At the DFT (r2SCAN) level, SrCa2V2O8 (space group R-3m, #166) shows a magnetic moment of 0.00 μB/atom.
At the DFT (r2SCAN) level, FeZnCr4O8 (space group Cm, #8) shows a magnetic moment of 0.00 μB/atom.